DFT results

[rev-vdW-DF2] InGaZnO4 (amorphous, surface OH: 6.9 nm⁻²), band of the bend of OH bonded to Ga and In (mixed with the bend of OH bonded to two Zn; the lower in wavenumber of 2 such; one mode per cell) at the reacting site before the step O-H* + HfCl4 → O-HfCl3* + HCl, 1.2 nm² cell (remark: not checked against measurements; one small patch, and a learned potential made the glass): infrared intensity (per cell, field normal to the surface) = 1.6 km/mol